- In2GaAl2N5 (R3m), O substituting for N (next to 3 Ga and 1 In), 1 in 15: DFT-PBE lattice constant a 3.318 Å, lattice constant c 41.23 Å, mean distance from the doped site to its 4 nearest neighbours 2.138 Å, change in volume per atom 1.152 %
- rock-salt LaSb (Fm-3m), (001) surface, 16.4 Å film: PET-OMat-S (machine-learned potential) surface energy 0.5 J/m²
- Sr2ZrTiO6 (Fm-3m): DFT (LDA) highest zone-centre vibration of the computed cell 869.4 cm⁻¹
- Suzuki phase Na$_6$MnCl$_8$, neutral missing sodium atom, 30-atom cell, from the pure elements: r²SCAN+rVV10 defect formation energy 4.1 eV